{"compound": "B2 NiAl", "space_group": "Pm-3m", "system": "Re on Ni's site", "method": "RPBE", "remark": "not checked against measurements", "principal value of the isotropic elastic dipole tensor, P (positive = expansive) [eV]": 5.6}
{"compound": "fluorite-type CoSi2", "space_group": "Fm-3m", "system": "Li on Co's site", "method": "r²SCAN", "remark": "not checked against measurements", "principal value of the isotropic elastic dipole tensor, P (positive = expansive) [eV]": 4.9}
{"compound": "Ni", "space_group": "No. 225", "system": "substitutional Re", "method": "PBEsol", "remark": "the same calculation in RPBE missed its lab check", "principal value of the isotropic elastic dipole tensor, P (positive = expansive) [eV]": 5.5}
{"compound": "Si-I", "system": "Os interstitial defect, charge-state-specific ground-state geometry", "method": "r²SCAN", "isotropic elastic dipole in charge state 0 (positive for lattice expansion) [eV]": 0.6}
{"compound": "fcc Rh", "system": "substitutional Mg", "method": "RPBE", "remark": "the same calculation in PBEsol missed its lab check", "principal value of the isotropic elastic dipole tensor, P (positive = expansive) [eV]": 3.1}
{"compound": "zinc-blende InP", "system": "In-site Ti, charge-state-specific ground-state geometry", "method": "DD-r2SCAN", "one third of the trace of the isotropic elastic dipole tensor, Tr(P)/3, in the +1 charge state with the Fermi energy at the valence-band edge (positive if the defect expands the lattice) [eV]": -2.7}
{"compound": "diamond-cubic Ge", "space_group": "Fd-3m", "system": "Ru on Ge's site, in its lowest form at each charge", "method": "r²SCAN", "isotropic elastic dipole in charge state 0 (positive for lattice expansion) [eV]": -1.8}
{"compound": "NiSi2", "space_group": "No. 225", "system": "F interstitial defect, at the energy minimum of the migration path", "method": "RPBE", "remark": "not checked against measurements", "principal value of the isotropic elastic dipole tensor, P (positive = expansive) [eV]": 5.1}
{"compound": "body-centered cubic Mo", "system": "substitutional Cd", "method": "PBEsol", "remark": "this method missed its lab check", "principal value of the isotropic elastic dipole tensor, P (positive = expansive) [eV]": 5.0}
{"compound": "3C-SiC", "system": "Si-on-C antisite, charge-state-specific ground-state geometry", "method": "HSE06", "remark": "not checked against measurements", "isotropic elastic dipole in charge state 0 (positive for lattice expansion) [eV]": 22.4}
{"compound": "rock-salt MgO", "system": "Mg-site Ga, charge-state-specific ground-state geometry", "method": "DD-r2SCAN", "remark": "not checked against measurements", "one third of the trace of the isotropic elastic dipole tensor, Tr(P)/3, in the -1 charge state with the Fermi energy at the valence-band edge (positive if the defect expands the lattice) [eV]": 16.5}
{"compound": "fcc Pt", "system": "C interstitial defect, at the energy minimum of the migration path", "method": "PBEsol", "remark": "this method missed its lab check", "principal value of the isotropic elastic dipole tensor, P (positive = expansive) [eV]": 19.7}
{"compound": "zinc-blende GaAs", "space_group": "No. 216", "system": "As-site Cl, charge-state-specific ground-state geometry", "method": "r²SCAN", "one third of the trace of the isotropic elastic dipole tensor, Tr(P)/3, in the +2 charge state with the Fermi energy at the valence-band edge (positive if the defect expands the lattice) [eV]": 5.7}
{"compound": "sphalerite (ZnS)", "system": "Cu interstitial defect, at the energy minimum of the migration path", "method": "r²SCAN", "remark": "not checked against measurements", "one third of the trace of the isotropic elastic dipole tensor, Tr(P)/3, in the +1 charge state with the Fermi energy at the valence-band edge (positive if the defect expands the lattice) [eV]": 5.9}
{"compound": "B1 ZrN", "system": "N-site O", "method": "RPBE", "remark": "not checked against measurements", "principal value of the isotropic elastic dipole tensor, P (positive = expansive) [eV]": 1.0}
{"compound": "B2 RuAl", "system": "Al-site Ge", "method": "r²SCAN", "remark": "not checked against measurements", "principal value of the isotropic elastic dipole tensor, P (positive = expansive) [eV]": 0.1}
{"compound": "rock-salt TiN", "space_group": "No. 225", "system": "Ti-site W", "method": "PBEsol", "remark": "not checked against measurements", "principal value of the isotropic elastic dipole tensor, P (positive = expansive) [eV]": 2.2}
{"compound": "C", "space_group": "No. 227", "system": "substitutional Ni, charge-state-specific ground-state geometry", "method": "DD-r2SCAN", "one third of the trace of the isotropic elastic dipole tensor, Tr(P)/3, in the -1 charge state with the Fermi energy at the valence-band edge (positive if the defect expands the lattice) [eV]": 26.2}
{"compound": "Cu", "space_group": "No. 225", "system": "substitutional Y", "method": "RPBE", "remark": "the same calculation in PBEsol missed its lab check", "principal value of the isotropic elastic dipole tensor, P (positive = expansive) [eV]": 13.8}
{"compound": "zinc-blende SiGe", "space_group": "F-43m", "system": "Cu on Si's site, an ordered alloy, in its lowest form at each charge", "method": "DD-r2SCAN", "remark": "the spin is unsure; not checked against measurements", "isotropic elastic dipole in charge state 0 (positive for lattice expansion) [eV]": -0.5}
{"compound": "Ag", "space_group": "No. 225", "system": "substitutional Sc", "method": "PBEsol", "remark": "this method missed its lab check", "principal value of the isotropic elastic dipole tensor, P (positive = expansive) [eV]": 2.7}
{"compound": "Ta", "space_group": "No. 229", "system": "substitutional Ru", "method": "PBEsol", "remark": "this method missed its lab check", "principal value of the isotropic elastic dipole tensor, P (positive = expansive) [eV]": -6.7}
{"compound": "Al", "space_group": "Fm-3m", "system": "Ag on Al's site", "method": "PBEsol", "remark": "this method missed its lab check", "principal value of the isotropic elastic dipole tensor, P (positive = expansive) [eV]": 0.1}
{"compound": "Au", "space_group": "No. 225", "system": "F interstitial defect, at the energy minimum of the migration path", "method": "r²SCAN", "remark": "the same calculation in PBEsol missed its lab check", "principal value of the isotropic elastic dipole tensor, P (positive = expansive) [eV]": 17.9}